First-principles data

We ran r2SCAN meta-GGA on CdMg<sub>5</sub>Te<sub>6</sub> (C2) (+1% axial strain in the [010] direction) and found that its electron effective mass is 0.36 m_e. We ran PBE+D3(BJ) on WMoS4 (Pm) (+2.25% biaxial strain in the (001) plane, other dimensions held) (remark: without LO-TO splitting) and found that its highest zone-center phonon is 440 cm-1. We ran DFT (PBE) on ScVGe4 (F222) (-0.5% biaxial strain in the (010) plane) and found that its lattice constant a is 5.072 Å, its lattice constant b is 8.743 Å, its lattice constant c is 8.884 Å, its density is 6.515 g/cm³, its mean distance to the nearest neighbour is 2.658 Å and its shortest distance from V to its first shell of neighbours is 2.662 Å. When MnFeCo<sub>3</sub>Ni<sub>3</sub> (P-4m2) is calculated with MEAM (force field), the shear modulus (Hill average) is 76.84 GPa, the Young's modulus (Hill average) is 203.7 GPa, the elastic constant C11 is 264.8 GPa, the elastic constant C12 is 168.3 GPa, the elastic constant C13 is 154.8 GPa and the elastic constant C33 is 266.6 GPa. We ran DFT (PBEsol) on marcasite-type OsP2 (Pnnm) (remark: doubtful) and found that its hole mass (harmonic mean over directions) is 0.957 m_e. When Cs<sub>2</sub>CuAsBr<sub>6</sub> (P4/mmm) is calculated with PET-OMAD-S (machine-learned potential), the formation energy is -1.1 eV/atom. We ran PBE0 on ScInAlN<sub>3</sub> (P3m1) and found that its calculated band gap is 3.6 eV. We ran SevenNet-l3i5 (machine-learned potential) on Sc<sub>2</sub>InGaO<sub>6</sub> (P-6m2) (pressurized to 1.5 GPa) and found that its volume is 12 Å³/atom. We ran vdW-DF-C09 on KLaSiS<sub>4</sub> (P2<sub>1</sub>/m) (+2.4% biaxial strain parallel to (001)) and found that its calculated band gap is 2.5 eV. We ran DFT (PBE) on Zr<sub>3</sub>Mo<sub>2</sub>AlN<sub>6</sub> (P3m1) (+1.5% axial strain in the [0001] direction) and found that its density of states within about 0.4 eV of the Fermi level is 0.347 states/eV per atom. When TiGe (F-43m) (in the PbGe lattice) is calculated with DFT (PBE), the calculated band gap is 0.4 eV. When Ba2PbHfO6 (P4/mmm) is calculated with DFT (PBE) (remark: without LO-TO splitting), the highest zone-center phonon is 699 cm-1. When IrCoSi<sub>2</sub> (Pmn2<sub>1</sub>) is calculated with SCAN, the density of states within about 0.2 eV of the Fermi level is 0.360 states/eV per atom. When Cd<sub>2</sub>Mg<sub>6</sub>S<sub>5</sub>Se<sub>3</sub> (P3m1) is calculated with PBE+D3(BJ), the calculated smallest direct gap is 1.429 eV. We ran MACE-MPA-0 (machine-learned potential) on TaW (Cmmm) (-3% axial strain in the [010] direction) and found that its volume is 17 Å³/atom. We ran DFT (PBEsol) on double perovskite LiSr<sub>2</sub>ReO<sub>6</sub> (Fm-3m) (+2% axial strain in the [111] direction) and found that its calculated smallest direct gap is 1.863 eV.